First-principles data

β-NaFeO2-type magnesium silicon nitride, +1% strain applied along the [100] axis by SevenNet-0 (machine-learned potential) => volume 11 Å³/atom
LaSb₂FeO₆ in R3, pressure: 7.5 GPa by PBEsol => volume 13 Å³/atom
ordered Ge₁.₅Si₁.₅N₄ in P6̄, -2.25% (0001) biaxial strain by PET-OMAD-S (machine-learned potential) => volume 11 Å³/atom
ordered Si₀.₅Ge₀.₅ in P3m1, pressure: 1 GPa by GFN1-xTB (tight binding) => volume 23 Å³/atom
La₄InSnSi₄ in P4/m by PBE => volume 26 Å³/atom
LaAgO2 in R-3m, at 5 GPa by PBE+SOC => volume 19 Å³/atom
BaPd₂P₂ in I4/mmm, initial space group I4/mmm by MACE-MPA-0 (machine-learned potential) => volume 19 Å³/atom
YNbC₂ in R3̄m by PBEsol => volume 13 Å³/atom
PbSiSb₂ in R3m by LDA => volume 33 Å³/atom
ReSSe in P6₃mc by optB88-vdW => volume 19 Å³/atom
MnFe₂Ni₉ in P3̄m1, -1.5% (0001) biaxial strain by MEAM (force field) => volume 11 Å³/atom
SbFeO₃ in R3m by PBE => volume 13 Å³/atom
CsCl-type CuZr by PBEsol => volume 17 Å³/atom
CuFe₅Pt₂ in Cmmm by MACE-MPA-0 (machine-learned potential) => volume 13 Å³/atom
Ti₃CN₂ in Fmmm by PBEsol => volume 10 Å³/atom
H₂ZrTeO₆ in R3̄ by PET-MAD-S 1.6 (machine-learned potential) => volume 9 Å³/atom